DFT results

When oxygen interstitial (O_i) in amorphous In-Zn oxide with In:Zn = 5:1 (at a site where it rests at charge 0 as a peroxide ion, with O bonded to Zn at 2.05 Å, In at 2.30 Å, In at 2.37 Å, and O bonded to In at 2.12 Å, In at 2.23 Å, In at 2.39 Å, Fermi level at the conduction band minimum, against ½O2) is calculated with HISS (remark: a learned potential made the glass; not checked against measurements, and a related check on crystals missed; one site in one model), the formation energy in charge state 0 is 0.96 eV and the formation energy in charge state -2 is -1.18 eV.

We ran r2SCAN+rVV10 on the reaction Ta-O + NH3 → Ta-NH2 + H-O of one molecule with one Ta-O bond in amorphous phase of Ta₂O₅ (at one 2.02 Å bond picked as typical, with the attacked Ta bonded to 6 O, and the leaving O to 2 Ta at an angle of 167° to the bond) (remark: barely checked against measurements; a learned potential made the glass; other bonds change too; probably about 0.2 eV too low, to judge by coupled cluster on molecules; the search is unsure in glasses with a metal; includes the molecule's move from another atom, where it may react more easily; the attacked bond doesn't fully break; a higher saddle may lie on the way) and found that its Ea (from the molecule's lowest state next to the bond) is 2.66 eV.